Simulation summary

crystal	space group	case	functional	remark	result
LaB₆	No. 221	neutral hydrogen in an interstitial position, 28-atom cell, La-rich	SevenNet-l3i5 (machine-learned potential)	-	E_form 2.0 eV
Mo3S4SeTe	Cm	sheet, 1 layer	HSEsol	doubtful	E_vac − E_CBM 3.7 eV
LiOH	No. 129	two-dimensional structure, 5 layers	r2SCAN+D3(BJ)	-	calculated minimum direct energy gap 4.617 eV
Ti3CN2	P-3m1	B substituting for N, 12.5% B	DFT-PBE	-	electronic density of states near the Fermi level (within about 0.4 eV) 0.321 states/eV per atom
(100) MnFeNi₂ surface	No. 119	5.2 Å film	DFT (LDA)	not the ground state; doubtful	work function Φ 5.0 eV
(001) monoclinic Ag₂CO₃ surface	-	9.8 Å film	DFT-PBE	-	E_vac − E_CBM 5.1 eV
AuInSb	Amm2	-	SCAN	doubtful: it includes the strain energy of another functional's geometry	E_form -0.2 eV per atom
MgO	No. 225	neutral magnesium monovacancy, 32-atom cell, O-rich	r2SCAN+rVV10	-	E_form 3.2 eV